crystal & system & functional & remark & isotropic hyperfine coupling constant A$_{iso}$ of the 51V nucleus with the most spin density, charge state -3 [MHz] \\
\hline
substitutional V at the Si site near the interface between SiO$_2$ and the polar faces of 4H-SiC & within the 4H-SiC layer, 1.3 Å from its C-polar (000$\bar{1}$) face adjoining SiO$_2$ at interface 2, site bonded to 4 C & HSE06 & one site in one model; this method missed its lab check & -149.1 \\